First-principles data

We ran PET-MAD-S 1.6 (machine-learned potential) on SnInAu4 [C2] (+0.8% biaxial strain in the (001) plane) (remark: doubtful) and found that its average volume per atom is 21.1 A^3/atom.
We ran PBEsol on SrEu2P2O8 [R-3m] and found that its average volume per atom is 12.5 A^3/atom.
When Si2CGe [Cm] (-3.6% biaxial strain in the (010) plane, other dimensions held) is calculated with PBE, the calculated band-gap energy is 0.00 eV.
Measurements on Co5La (P6/mmm) find a saturation moment per atom of 1.18 μB (CaCu5 type). We ran r2SCAN on CaCu5-type Co5La [P6/mmm] and found that its net magnetization is 1.31 μB per atom.